Calculated properties

We ran r2SCAN+rVV10, against HSE06's band edges on the point defect B_C in RbScAl4CTeSe5 (Cm) and found that its defect donor level below the conduction band edge is 2.01 eV, its dopant acceptor ionisation energy from the valence-band edge is 0.51 eV and its deepest defect energy level (above the VBM or below the CBM, whichever is closer) is 0.51 eV. We ran r2SCAN, against HSE06's band edges on interstitial H in CuAlI4 (P-42c) and found that its defect donor level below the conduction band edge is 2.50 eV, its deepest defect energy level (above the VBM or below the CBM, whichever is closer) is 1.34 eV, its acceptor transition level relative to the valence band maximum is 1.34 eV and its E_f(H_i⁺, EF = E_VBM) is 0.93 eV. When the point defect H_i in AgCu3TiTe4 (P-43m) is calculated with r2SCAN, against HSE06's band edges, the defect donor level below the conduction band edge is 1.07 eV, the acceptor transition level relative to the valence band maximum is 1.04 eV and the deepest defect energy level (above the VBM or below the CBM, whichever is closer) is 0.70 eV. We ran r2SCAN+rVV10, against HSE06's band edges on interstitial H in GeS2 (P42/nmc) and found that its defect donor level below the conduction band edge is 0.63 eV, its deepest defect energy level (above the VBM or below the CBM, whichever is closer) is 0.63 eV and its E_f(H_i⁺, EF = E_VBM) is -0.02 eV. We ran r2SCAN+rVV10, against HSE06's band edges on the point defect H_i in NaMgB13C (Ima2) and found that its defect donor level below the conduction band edge is 0.74 eV, its acceptor transition level relative to the valence band maximum is 2.36 eV and its deepest defect energy level (above the VBM or below the CBM, whichever is closer) is 0.74 eV. We ran r2SCAN, against HSE06's band edges on the point defect Ru_i in ZnAl(PO4)F2 (Pna2_1) and found that its defect donor level below the conduction band edge is 2.81 eV, its acceptor transition level relative to the valence band maximum is 5.23 eV and its deepest defect energy level (above the VBM or below the CBM, whichever is closer) is 3.15 eV. We ran r2SCAN+rVV10, against HSE06's band edges on the point defect H_i in bulk Janus 2H-MoSeS and found that its defect donor level below the conduction band edge is 0.42 eV, its deepest defect energy level (above the VBM or below the CBM, whichever is closer) is 0.42 eV and its E_f(H_i⁺, EF = E_VBM) is 1.22 eV. When the point defect H_i in chalcopyrite BeCN2 (I-42d) is calculated with r2SCAN+rVV10, against HSE06's band edges, the defect donor level below the conduction band edge is 1.59 eV, the acceptor transition level relative to the valence band maximum is 3.59 eV, the deepest defect energy level (above the VBM or below the CBM, whichever is closer) is 1.59 eV and the E_f(H_i⁺, EF = E_VBM) is 0.89 eV.